crystal & symmetry & system & functional & theoretical smallest direct gap [eV] \\
\hline
AlBiS$_{2}$ & R$\bar{3}$m, no. 166 & (11$\bar{2}$0)-oriented surface, 10.5 Å thick layer & HSE06 hybrid DFT & 1.181 \\